Formula  Space group  Case  Method  Remark  Result
triclinic C26H34N4  P-1, No. 2  -  rVV10  -  conduction-band effective mass 2.21 m_0
monoclinic Zn2Sb2O7  C2/m, No. 12  +2.4% [001] uniaxial strain  QSGW  -  calculated Eg (direct) 5.251 eV
tetragonal Mn7Ru  I4/mmm, No. 139  -  GGA-PBEsol  not the ground state; doubtful  D(E) averaged from about 0.2 eV below to about 0.2 eV above EF 1.473 states/eV per atom
Nb5Au  C2/m  -  HSE  -  D(E) averaged from about 0.2 eV below to about 0.2 eV above EF 0.726 states/eV per atom
orthorhombic CsKSb3  Fmmm, No. 69  -  HSE  -  calculated Eg (direct) 0.292 eV
monoclinic NiOF3  C2/m, No. 12  -  rVV10  doubtful  largest local spin magnetic moment μ_spin 1.896 Bohr magnetons
LiCoC4O4  P-43m  at 6 GPa  HSE  -  calculated Eg (direct) 5.586 eV
anti-Ruddlesden–Popper Ca4As2O  I4/mmm, No. 139  +1.5% biaxial strain parallel to (100)  r²SCAN  -  V/N 23.3 Å3/atom
tetragonal ZrNi2Al5  I4/mmm, No. 139  -  GGA-PBEsol  -  D(E) averaged from about 0.2 eV below to about 0.2 eV above EF 0.307 states/eV per atom
Ti2TaV3C4  P-3m1  -  PBEsol+SOC  -  D(E) averaged from about 0.2 eV below to about 0.2 eV above EF 0.539 states/eV per atom; largest local spin magnetic moment μ_spin 0.662 Bohr magnetons; highest atom-resolved orbital moment mL in absolute value 0.002 Bohr magnetons
monoclinic Mn4Fe8NiPd  C2, No. 5  -  GGA-PBEsol  doubtful  D(E) averaged from about 0.4 eV below to about 0.4 eV above EF 1.232 states/eV per atom; spin polarization near EF -0.85 %; largest local spin magnetic moment μ_spin 1.819 Bohr magnetons
rhombohedral ordered Mg0.5Zn0.5S0.75Te0.25  R3m, No. 160  -  GGA-PBEsol  without LO-TO splitting  maximum zone-center phonon frequency (no LO-TO splitting) 391 cm^-1
La2GaNiO6  R-3  -  PET-OMat-S (machine-learned potential)  -  V/N 12.0 Å3/atom
trigonal VSiC2  P3m1, No. 156  -  r2SCAN+D3(BJ)-ATM  -  calculated band gap 0.00 eV
monoclinic Sn2SiSe3S  Cc, No. 9  -  GGA-PBEsol  -  ΔHf -0.41 eV/atom
tetragonal La2NiGa10  I4/mmm, No. 139  +3% biaxial strain parallel to (100)  GGA-PBEsol  -  D(E) averaged from about 0.4 eV below to about 0.4 eV above EF 0.295 states/eV per atom; mean biaxial stress (tension positive) 3.577 GPa